Computed values

We ran SevenNet-0 (machine-learned potential) on W2VSi2 (P4/mbm) (remark: without LO-TO splitting) and found that its highest Γ-point phonon frequency is 442 cm⁻¹. When PZT 50/50 (Pb<sub>2</sub>ZrTiO<sub>6</sub>) (#8) ((010) biaxial strain, ε = -1.5%) is calculated with hybrid DFT (HSE06), the calculated electronic band gap is 3.70 eV. When LaMn2Ge2N (Cmmm) is calculated with DFT-PBEsol, the DOS near E<sub>F</sub> (about ±0.4 eV) is 0.678 states/eV per atom, the shear modulus (VRH average) is 85.49 GPa, the Hill-averaged Young's modulus is 207.9 GPa, the largest single-site spin moment (m<sub>max</sub>) is 2.064 μ_B, the ν<sub>VRH</sub> is 0.216 and the longitudinal wave velocity of the polycrystalline aggregate is 5.539 km s⁻¹. When GaAl4P5 (I-4) (+1.6% biaxial strain in the (001) plane) is calculated with PET-OMAD-S+D3(BJ) (machine-learned potential), the energy relative to the unstrained structure is 3.636 meV per atom and the mean in-plane stress σ<sub>∥</sub> (positive = tensile) is 1.829 GPa. When Ge<sub>2</sub>Si<sub>3</sub> (#160) is calculated with PET-MAD-S 1.6 (machine-learned potential), the wavenumber of the lowest-lying optical phonon at the Brillouin zone centre (negative if imaginary) is 58.80 cm⁻¹. We ran PET-OMAD-S (machine-learned potential) on HgSe<sub>2</sub>Zn (#186) and found that its shear modulus (VRH average) is 19.83 GPa, its Hill-averaged Young's modulus is 53.12 GPa, its second-order elastic constant C<sub>11</sub> is 78.54 GPa, its second-order elastic constant C<sub>12</sub> is 43.31 GPa, its second-order elastic constant C<sub>13</sub> is 38.00 GPa and its second-order elastic constant C<sub>33</sub> is 102.8 GPa. When Co<sub>4</sub>Cu<sub>3</sub>Ge<sub>2</sub> (#164) is calculated with PET-OMat-S (machine-learned potential), the second-order elastic constant C<sub>44</sub> is 50.49 GPa, the ν<sub>VRH</sub> is 0.358, the longitudinal wave velocity of the polycrystalline aggregate is 5.128 km s⁻¹, the polycrystalline shear wave velocity is 2.408 km s⁻¹ and the Debye temperature from elastic constants is 356.2 K. We ran optB88-vdW on CuLa<sub>2</sub>Si<sub>3</sub> (#187) and found that its ΔE<sub>f</sub> is -0.62 eV per atom. When FeGeRuTi (#216) is calculated with hybrid DFT (HSE06), the calculated electronic band gap is 1.33 eV. When S<sub>5</sub>SeSn<sub>2</sub>Zr (#156) ((0001) biaxial strain, ε = +1.6%) is calculated with rVV10, the wavenumber of the lowest-lying optical phonon at the Brillouin zone centre (negative if imaginary) is 22.04 cm⁻¹. When GaKSe<sub>2</sub> (#122) is calculated with B1WC, the volume per atom is 28.1 A^3/atom. When HfN<sub>2</sub>TiZr<sub>2</sub> (#38) is calculated with hybrid DFT (HSE06), the calculated electronic band gap is 0.00 eV. We ran DFT (r2SCAN) on Ir<sub>2</sub>NiPt (#119) (lattice fixed to that of Ir<sub>2</sub>CoNi) and found that its total magnetic moment per atom is 0.13 μB/atom. We ran DFT (LDA) on InNi<sub>2</sub>Pt<sub>3</sub> (#123) (remark: doubtful: the cells may be in different spin or electronic states, so their differences needn't come from the stated change) and found that its volume per atom is 13.9 A^3/atom. We ran optB88-vdW on C<sub>2</sub>PSbTi<sub>4</sub> (#187) and found that its calculated electronic band gap is 0.00 eV. We ran DFT (r2SCAN) on SnN2 (Pa-3) and found that its volume per atom is 11.0 A^3/atom. When AlZr<sub>2</sub> (#140) is calculated with r²SCAN+rVV10, the ΔE<sub>f</sub> is -0.37 eV per atom. We ran DFT-PBEsol on GeO<sub>4</sub>Si (#65) ((001) biaxial strain, ε = +1%) and found that its energy relative to the unstrained structure is 2.030 meV per atom and its mean in-plane stress σ<sub>∥</sub> (positive = tensile) is 4.174 GPa. When ZnZr<sub>2</sub> (#194) is calculated with DFT-PBEsol, the calculated electronic band gap is 0.00 eV. When Cu<sub>2</sub>Si (#189) is calculated with r²SCAN+rVV10, the ΔE<sub>f</sub> is 0.02 eV per atom. When ZrV2CuN (P4/mmm) (on the lattice of ZrTi2CuN) is calculated with PBEsol+DMFT, the largest paramagnetic-state d-shell local moment at long times is 0.997 μ_B, the maximum instantaneous local moment of a d shell is 2.142 μ_B and the quasiparticle mass enhancement is 2.171. We ran rSCAN on gallium tantalate (GaTaO<sub>4</sub>) (#65) (+2% uniaxial strain parallel to [100]) and found that its energy relative to the unstrained structure is 7.139 meV per atom and its axial stress under uniaxial loading (tensile positive) is 10.95 GPa. We ran r²SCAN+SOC on BiCuOTe (#129) and found that its DOS near E<sub>F</sub> (about ±0.2 eV) is 0.102 states/eV per atom. We ran DFT-PBEsol on A15 AuTa<sub>3</sub> (remark: without LO-TO splitting) and found that its highest Γ-point phonon frequency is 203 cm⁻¹.